ThY2SiON4 in I4/mcm; DFT-r2SCAN; formation enthalpy: -2.18 eV atom⁻¹
Al5LiSb4Te2 in C2; derived from HSE06, and from the study of doping limits (r2SCAN+rVV10, against HSE06's band edges); width of the Fermi-level window between the doping limits: 0.63 eV
WFeN2 in P63/mmc; DFT-r2SCAN; volume per atom: 9.8 Å3/atom
Os4SeS7 in R3; DFT-r2SCAN; formation enthalpy: -0.46 eV atom⁻¹
In5SbAs2P2 in C2; r2SCAN+rVV10; G-modulus: 29 GPa; tensile modulus: 75 GPa
HfZr3C4 in Cmmm; DFT-r2SCAN; equilibrium crystal shape (ECS) elongation: 1; Wulff shape flatness: 1; mean surface energy of the equilibrium morphology: 1.76 J m⁻²; energy of formation for a particle 5 nanometres in size: -0.810 eV atom⁻¹; sphericity of the Wulff shape: 0.81
Al2Ga2CdSiSb6 in I-42d; r2SCAN+rVV10; G-modulus: 31 GPa; tensile modulus: 78 GPa
AlAg2Zr2 in P4/mbm, (210) surface; DFT-r2SCAN; surface energy γ: 1.53 J m⁻²
Sn2Hf4C3 in P-3m1, no spin; DFT-r2SCAN; theoretical energy gap: 0.00 eV
RuScBa3SbO4 in P4/nmm; r2SCAN+rVV10; formation enthalpy: -2.57 eV atom⁻¹
Al4CaSrTe8 in P422, carriers: holes; DFT-HSE06; smallest eigenvalue of the HSE06 hole effective mass tensor: 0.24 m_e; maximum effective mass of holes over all directions with the HSE06 hybrid functional: 1.20 m_e; assured hole DOS mass m_dh calculated with the HSE06 hybrid functional: 0.78 m_e; valence band complexity factor N_v*K* from HSE06: 1.9; assured HSE06 complexity factor for holes: 1.9; smallest HSE06 direct gap between the top two valence bands near the band edge: 0.15 eV
Ga3Ba8 in C2/m, (51-1) surface; r2SCAN+rVV10; surface energy γ: 0.48 J m⁻²
Ti3O in Pmma; DFT-r2SCAN; density: 4.96 g cm⁻³; energy relative to competing phases: -20 meV atom⁻¹; cohesive energy: 5.75 eV atom⁻¹; density of states at the Fermi level: 0.45 per eV per atom
La3PbC in Pm-3m, (211) surface; r2SCAN+rVV10; work function: 2.59 eV
Cd4Te2SeS in R3m; r2SCAN+rVV10; formation enthalpy: -0.60 eV atom⁻¹
Ti20Li9N30 in C2; DFT-r2SCAN; density: 4.26 g cm⁻³; energy relative to competing phases: 82 meV atom⁻¹; cohesive energy: 5.80 eV atom⁻¹